## melt-quenched amorphous InGaZnO₄ (quench rate 3 K/ps), Ga atom (bonded to 4 O at 1.83 to 1.88 Å) (the lower in coupling of 2 such), defect-free, quenched sample 8
r2SCAN with semicore states results
remark: such values missed their lab check; a learned potential made the glass
quadrupole coupling C_Q of ⁷¹Ga: -17.3 MHz

## am-Ga₂O₃, Ga atom (bonded to 4 O; 3.35 Å from the defect) at an O vacancy holding two H (charge +2; as one H on metal and a hydroxyl; the missing O was bonded to 4 Ga; nearest metals Ga at 1.8 Å, Ga at 2.1 Å, Ga at 2.2 Å, Ga at 2.4 Å and Ga at 3.3 Å)
DFT (r2SCAN) results
remark: such values missed their lab check; a learned potential made the glass
quadrupole coupling C_Q of ⁷¹Ga: 21.9 MHz
field-gradient asymmetry η: 0.75

## amorphous In-Ga oxide (In:Ga = 1:1), Ga atom (bonded to 4 O; 3.67 Å from the defect) at interstitial H (charge +1; as a hydroxyl; nearest metals In at 2.7 Å, In at 2.7 Å, Ga at 2.8 Å, In at 2.8 Å and In at 2.9 Å)
HSE06 on r2SCAN geometries results
remark: such values missed their lab check; a learned potential made the glass; includes a lasting rearrangement of the glass
quadrupole coupling C_Q of ⁷¹Ga: -12.5 MHz